First-principles data

Within MACE-MPA-0 (machine-learned potential), ScN (P-6m2) is found to have an energy relative to the rocksalt structure of 530.0 meV/atom.
Within DFT-r2SCAN, GeTe (P63mc) is found to have an energy relative to the rocksalt structure of 128.0 meV/atom.